Simulation summary

Formula & Symmetry & System & Method & Remark & Result \\
\hline
near-interface Ga_Hf in an a-HfO$_{2}$/a-InGa$_{3}$Zn$_{2}$O$_{8}$ stack & - & 1.9 Å deep in the a-HfO$_{2}$ layer measured from interface 1, bonded to 6 O & DFT-HSE06 & one site in one model; a metastable level; involves a charge at which the stack's own anions bond to each other; not converged with the cell's size; this method missed its lab check; includes rebonding & configuration-coordinate difference ΔQ between the +1 and 0 charge states 18.8 amu^½ Å \\
4H-silicon carbide & #186 & substitutional vanadium impurity at the Si site complexed with a Si monovacancy, Si(h) and Si(k) sites, total magnetization 1 μ_B (q = -2) and 0 μ_B (q = -3) & DFT-HSE06 & the spin is unsure; may be a broken-symmetry spin state & configuration-coordinate difference ΔQ between the q = -2 and q = -3 equilibrium geometries 0.97 amu^½ Å; largest atom displacement on changing charge state, -2/-3 0.11 Å \\
β-silicon nitride & #176 & Ta interstitial, total magnetization (μB): 2 for q = +3, 3 for q = +2 & DD-r²SCAN & - & configuration-coordinate difference ΔQ between the q = +3 and q = +2 equilibrium geometries 0.62 amu^½ Å; largest atom displacement on changing charge state, +3/+2 0.04 Å \\
alpha-quartz silica & #154 & C-Li pair (C$_\text{O}$–Li$_\text{i}$), total magnetization (μB): 1 for q = 0, 0 for q = -1 & DFT-HSE06 & - & configuration-coordinate difference ΔQ between the q = 0 and q = -1 equilibrium geometries 1.92 amu^½ Å; largest atom displacement on changing charge state, 0/-1 0.14 Å \\
2H-aluminum nitride & - & Si-vacancy pair (Si$_\text{Al}$–V$_\text{Al}$), net magnetization 2 μB (q = +2), 3 μB (q = +1), metastable geometry for q = +2 & DD-r²SCAN & may be a broken-symmetry spin state; the spin is unsure; the pair isn't bound at some charges & configuration-coordinate difference ΔQ between the q = +2 and q = +1 equilibrium geometries 1.25 amu^½ Å; largest atom displacement on changing charge state, +2/+1 0.13 Å \\
interstitial O atom close to the interface between SiO$_{2}$ and 4H-SiC(1$\bar{1}$00) & - & bonded to 1 C + 1 Si at q = 0 and to 4 Si at q = -2, 4H-SiC, 5.5 Å from interface 2 & DFT-HSE06 & one site in one model; its depth differs with its charge; this method missed its lab check; includes rebonding & configuration-coordinate difference ΔQ between the 0 and -2 charge states 10.2 amu^½ Å \\
H interstitial close to the Si(111)/Si$_{3}$N$_{4}$ interface & - & 0.9 Å inside a-Si$_{3}$N$_{4}$ from interface 1, N coordination number 1 (q = +1) and 1 (q = -1) & DFT-HSE06 & one site in one model; a metastable level; the H stays a proton, with its electrons on the stack's own atoms; this method missed its lab check; includes rebonding & configuration-coordinate difference ΔQ between the 0 and -1 charge states 10.0 amu^½ Å \\
an O vacancy near the interface of HfO2 on GaN(0001) & - & 0.8 Å into the amorphous HfO2 from interface 1, the Ga face, (0001), of GaN against HfO2, at a site bonded to 1 Ga + 2 Hf & DFT-HSE06 & one site in one model; one charge is only metastable; includes a wider rearrangement of the stack; not converged with the cell's size; this method missed its lab check; includes rebonding & configuration-coordinate difference ΔQ between the 0 and -2 charge states 27.7 amu^½ Å \\
cubic diamond (carbon) & - & C self-interstitial, total magnetization (μB): 0 for q = 0, 1 for q = -1 & HISS & the spin is unsure; may be a broken-symmetry spin state & configuration-coordinate difference ΔQ between the q = 0 and q = -1 equilibrium geometries 0.24 amu^½ Å; largest atom displacement on changing charge state, 0/-1 0.02 Å \\
baddeleyite (zirconium dioxide) & - & O self-interstitial, total magnetization (μB): 1 for q = +1, 0 for q = 0 & DD-r²SCAN & one charge is never the lowest (negative U) & configuration-coordinate difference ΔQ between the q = +1 and q = 0 equilibrium geometries 5.69 amu^½ Å; largest atom displacement on changing charge state, +1/0 0.86 Å \\
ordered Hf$_{0.5}$Zr$_{0.5}$O$_{2}$ & #7 & Al-H pair (Al$_\text{Zr}$–H$_\text{i}$), total magnetization (μB): 0 for q = 0, 1 for q = -1 & DFT-r2SCAN & one charge is never the lowest (negative U); one charge would lose its carrier to a band & configuration-coordinate difference ΔQ between the q = 0 and q = -1 equilibrium geometries 2.16 amu^½ Å; largest atom displacement on changing charge state, 0/-1 0.19 Å \\
theta-aluminum oxide & - & substitutional F impurity at the O site, O site surrounded by 3 Al atoms averaging 1.79 Å away, m$_{tot}$(q = 0) = 1 μB, m$_{tot}$(q = -1) = 0 μB, q = -1 not in its ground-state configuration & HISS & one charge is never the lowest (negative U) & configuration-coordinate difference ΔQ between the q = 0 and q = -1 equilibrium geometries 3.02 amu^½ Å; largest atom displacement on changing charge state, 0/-1 0.50 Å \\
zinc-blende Si$_{0.5}$Ge$_{0.5}$ & #216 & P-vacancy pair (P$_\text{Si}$–V$_\text{Si}$), chemically ordered alloy, total spin moment of 2 μ_B in the -1 charge state and 1 μ_B in the -2 charge state & HISS & the same atoms are lower as another defect; the spin is unsure & configuration-coordinate difference ΔQ between the q = -1 and q = -2 equilibrium geometries 3.53 amu^½ Å; largest atom displacement on changing charge state, -1/-2 0.23 Å \\
m-hafnia & - & Ti-H pair (Ti$_\text{Hf}$–H$_\text{i}$), net magnetization 0 μB (q = +1), 1 μB (q = 0), metastable geometry for q = +1 & DFT-HSE06 & - & configuration-coordinate difference ΔQ between the q = +1 and q = 0 equilibrium geometries 1.74 amu^½ Å; largest atom displacement on changing charge state, +1/0 0.14 Å \\
diamond-cubic germanium & #227 & substitutional Pd dopant, total magnetization (μB): 1 for q = -1, 0 for q = -2 & DD-r²SCAN & the spin is unsure & configuration-coordinate difference ΔQ between the q = -1 and q = -2 equilibrium geometries 3.47 amu^½ Å; largest atom displacement on changing charge state, -1/-2 0.19 Å \\
zinc-blende indium phosphide & #216 & substitutional As impurity at the In site, total magnetization (μB): 1 for q = +1, 0 for q = 0 & HISS & - & configuration-coordinate difference ΔQ between the q = +1 and q = 0 equilibrium geometries 1.69 amu^½ Å; largest atom displacement on changing charge state, +1/0 0.09 Å \\
interstitial O near the interface of amorphous Al2O3 on amorphous InGa3Zn2O8 & - & 0.2 Å into the amorphous InGa3Zn2O8 from interface 1, bonded to 1 O at charge +2, bonded to 2 Ga + 2 Zn at charge -2 & DFT-HSE06 & one site in one model; the glass itself may hold the carrier; the defect moves or rebonds away from this site; its depth differs with its charge; this method missed its lab check; includes rebonding & configuration-coordinate difference ΔQ between the 0 and -2 charge states 20.9 amu^½ Å \\
germanium vacancy (V_Ge) in the vicinity of the Ge(001)-SiO$_{2}$ interface & - & 0.8 Å into the Ge from interface 1, at a site bonded to 2 Ge + 2 O & DFT-HSE06 & one site in one model; the defect moves or rebonds away from this site; includes a wider rearrangement of the stack; the carrier is trapped on other atoms nearby; not converged with the cell's size; this method missed its lab check; includes rebonding & configuration-coordinate difference ΔQ between the -1 and -3 charge states 26.9 amu^½ Å \\
wurtzite gallium nitride & #186 & Li-Mg pair (Li$_\text{Ga}$–Mg$_\text{Ga}$), total magnetization (μB): 1 for q = -2, 0 for q = -3 & DD-r²SCAN & the pair isn't bound at some charges & configuration-coordinate difference ΔQ between the q = -2 and q = -3 equilibrium geometries 1.71 amu^½ Å; largest atom displacement on changing charge state, -2/-3 0.21 Å \\
zinc-blende cadmium telluride & - & substitutional Re impurity at the Cd site, total magnetization (μB): 1 for q = +2, 0 for q = +1 & DFT-r2SCAN & - & configuration-coordinate difference ΔQ between the q = +2 and q = +1 equilibrium geometries 2.65 amu^½ Å; largest atom displacement on changing charge state, +2/+1 0.09 Å \\
IGZO & #10 & vacancy-H pair (V$_\text{In}$–H$_\text{i}$), cation-ordered structure, In site coordinated by 6 O, average distance 2.19 Å, total magnetic moment 1 μB for q = -1 and 0 μB for q = -2 & DD-r²SCAN & - & configuration-coordinate difference ΔQ between the q = -1 and q = -2 equilibrium geometries 3.06 amu^½ Å; largest atom displacement on changing charge state, -1/-2 0.20 Å \\
interstitial H near the interface of HfO$_{2}$/SiO$_{2}$ on Si(110) & - & upper (110) Si/SiO$_{2}$ face, interface 1, 6.5 Å into Si, bonded to 2 Si (charge +1) or 1 Si (charge -1) & DFT-HSE06 & one site in one model; this method missed its lab check; includes rebonding & configuration-coordinate difference ΔQ between the +1 and -1 charge states 5.2 amu^½ Å \\
diamond cubic silicon & - & N-O pair (N$_\text{i}$–O$_\text{i}$), total magnetization (μB): 0 for q = +1, 1 for q = 0 & HISS & one charge is never the lowest (negative U) & configuration-coordinate difference ΔQ between the q = +1 and q = 0 equilibrium geometries 4.59 amu^½ Å; largest atom displacement on changing charge state, +1/0 0.77 Å \\
2H-molybdenum disulphide & - & substitutional F impurity at the S site, total magnetization (μB): 0 for q = +1, 1 for q = 0 & DFT-r2SCAN & - & configuration-coordinate difference ΔQ between the q = +1 and q = 0 equilibrium geometries 2.20 amu^½ Å; largest atom displacement on changing charge state, +1/0 0.30 Å \\
2H-tungsten disulfide & #194 & substitutional N impurity at the S site, total magnetization (μB): 1 for q = 0, 0 for q = -1 & DFT-HSE06 & - & configuration-coordinate difference ΔQ between the q = 0 and q = -1 equilibrium geometries 0.53 amu^½ Å; largest atom displacement on changing charge state, 0/-1 0.03 Å \\
beta-Ga2O3 & C2/m & N on O's site next to interstitial H, on the O site with 3 Ga neighbours at a mean 1.91 Å, net spin 1 μB at charge +3 and 0 μB at charge +2, in a metastable form at charge +2 & HISS & the pair isn't bound at some charges & configuration-coordinate difference ΔQ between the q = +3 and q = +2 equilibrium geometries 4.38 amu^½ Å; largest atom displacement on changing charge state, +3/+2 0.43 Å \\
bixbyite indium(III) oxide & - & substitutional Au impurity at the In site, In site surrounded by 6 O atoms averaging 2.19 Å away, m$_{tot}$(q = +1) = 1 μB, m$_{tot}$(q = 0) = 0 μB, q = +1 not in its ground-state configuration & HISS & one charge is never the lowest (negative U) & configuration-coordinate difference ΔQ between the q = +1 and q = 0 equilibrium geometries 3.01 amu^½ Å; largest atom displacement on changing charge state, +1/0 0.29 Å \\
rutile germania & #136 & substitutional Mo impurity at the Ge site, total magnetization (μB): 1 for q = +1, 2 for q = 0 & HISS & - & configuration-coordinate difference ΔQ between the q = +1 and q = 0 equilibrium geometries 0.88 amu^½ Å; largest atom displacement on changing charge state, +1/0 0.06 Å \\
rutile SnO2 & P42/mnm & Cr on Sn's site, net spin 2 μB at charge +2 and 1 μB at charge +1 & HISS & the spin is unsure & configuration-coordinate difference ΔQ between the q = +2 and q = +1 equilibrium geometries 3.36 amu^½ Å; largest atom displacement on changing charge state, +2/+1 0.18 Å \\
hafnon (hafnium silicate) & - & substitutional Cu impurity at the Hf site, total magnetization (μB): 4 for q = +1, 3 for q = 0 & DFT-HSE06 & the same atoms are lower as another defect; the spin is unsure & configuration-coordinate difference ΔQ between the q = +1 and q = 0 equilibrium geometries 3.32 amu^½ Å; largest atom displacement on changing charge state, +1/0 0.28 Å \\
Si2N2O & Cmc21 & Sb on Si's site, net spin 1 μB at charge -2 and 0 μB at charge -3, in a metastable form at charge -3 & DFT-r2SCAN & one charge is never the lowest (negative U); the same atoms are lower as another defect & configuration-coordinate difference ΔQ between the q = -2 and q = -3 equilibrium geometries 2.88 amu^½ Å; largest atom displacement on changing charge state, -2/-3 0.44 Å \\
zinc-blende ZnS & #216 & H interstitial, total magnetization (μB): 1 for q = 0, 0 for q = -1 & HISS & one charge is never the lowest (negative U) & configuration-coordinate difference ΔQ between the q = 0 and q = -1 equilibrium geometries 6.04 amu^½ Å; largest atom displacement on changing charge state, 0/-1 0.47 Å \\